Computed values

Within PBEsol, ordered Hf2Se0.5S0.5 (P-6m2, hexagonal) is found to have an elastic constant C33 of 280.2 GPa, an elastic constant C44 of 102.0 GPa, a Drude plasma energy (mean over directions) of 2.692 eV, a Drude plasma energy (in the basal plane) of 2.957 eV, a Drude plasma energy (along c) of 2.061 eV and a resistivity times mean free path, ρλ (mean over directions) of 25.68 10⁻¹⁶ Ω m².
NiCo2Ga3 (P4/mmm, tetragonal) was studied in r2SCAN, where its elastic constant C33 equals 209.3 GPa, its elastic constant C44 equals 113.7 GPa, its Poisson's ratio (Hill average) equals 0.336, its longitudinal speed of sound in a polycrystal equals 5.594 km/s, its transverse speed of sound in a polycrystal equals 2.782 km/s and its elastic Debye temperature equals 409.8 K.
Within PBEsol, BaCaPBr (R3m, rhombohedral) is found to have an elastic constant C33 of 49.40 GPa, an elastic constant C44 of 17.94 GPa, a Poisson's ratio (Hill average) of 0.271, a longitudinal speed of sound in a polycrystal of 3.840 km/s, a transverse speed of sound in a polycrystal of 2.151 km/s and an elastic Debye temperature of 227.3 K.
Within HISS, MnAlSi (I4mm, tetragonal) is found to have an elastic constant C33 of 337.3 GPa, an elastic constant C44 of 236.6 GPa, a Poisson's ratio (Hill average) of 0.173, a longitudinal speed of sound in a polycrystal of 9.091 km/s, a transverse speed of sound in a polycrystal of 5.715 km/s and an elastic Debye temperature of 829.4 K.
Within r2SCAN, Ta2SiC (P63/mmc, hexagonal) is found to have an elastic constant C33 of 381.5 GPa, an elastic constant C44 of 217.4 GPa, a Poisson's ratio (Hill average) of 0.279, a longitudinal speed of sound in a polycrystal of 5.724 km/s, a transverse speed of sound in a polycrystal of 3.167 km/s and an elastic Debye temperature of 438.9 K.
Within PBEsol, Ta4Nb3 (R-3m, rhombohedral) is found to have an elastic constant C33 of 262.2 GPa, an elastic constant C44 of 60.10 GPa, a Poisson's ratio (Hill average) of 0.370, a longitudinal speed of sound in a polycrystal of 4.481 km/s, a transverse speed of sound in a polycrystal of 2.033 km/s and an elastic Debye temperature of 262.3 K.
Within PBEsol, BeMg3O4 (I-42m) is found to have an elastic constant C33 of 162.5 GPa, an elastic constant C44 of 94.41 GPa, a Poisson's ratio (Hill average) of 0.318, a longitudinal speed of sound in a polycrystal of 8.616 km/s, a transverse speed of sound in a polycrystal of 4.449 km/s and an elastic Debye temperature of 677.7 K.
CsAcSe2 (P63/mmc, hexagonal) was studied in PBEsol, where its elastic constant C33 equals 50.45 GPa, its elastic constant C44 equals 16.70 GPa, its Poisson's ratio (Hill average) equals 0.274, its longitudinal speed of sound in a polycrystal equals 3.066 km/s, its transverse speed of sound in a polycrystal equals 1.710 km/s and its elastic Debye temperature equals 169.7 K.
HfZrRu2As2 (P-4m2, tetragonal) was studied in PBEsol, where its elastic constant C33 equals 226.7 GPa, its elastic constant C44 equals 53.69 GPa, its Poisson's ratio (Hill average) equals 0.359, its longitudinal speed of sound in a polycrystal equals 4.965 km/s, its transverse speed of sound in a polycrystal equals 2.327 km/s and its elastic Debye temperature equals 296.0 K.
Within HSE06, CaLiBi (I4/mmm, tetragonal) is found to have an elastic constant C33 of 75.22 GPa, an elastic constant C44 of 11.04 GPa, a Poisson's ratio (Hill average) of 0.280, a longitudinal speed of sound in a polycrystal of 3.285 km/s, a transverse speed of sound in a polycrystal of 1.816 km/s and an elastic Debye temperature of 198.8 K.
NaSrRhF6 (P312) was studied in HISS, where its elastic constant C33 equals 72.36 GPa, its elastic constant C44 equals 37.60 GPa, its Poisson's ratio (Hill average) equals 0.321, its longitudinal speed of sound in a polycrystal equals 4.782 km/s, its transverse speed of sound in a polycrystal equals 2.454 km/s and its elastic Debye temperature equals 330.9 K.
Within PBEsol, TiWInC (P-6m2, hexagonal) is found to have an elastic constant C33 of 300.9 GPa, an elastic constant C44 of 105.6 GPa, a Poisson's ratio (Hill average) of 0.247, a longitudinal speed of sound in a polycrystal of 5.533 km/s, a transverse speed of sound in a polycrystal of 3.205 km/s and an elastic Debye temperature of 436.0 K.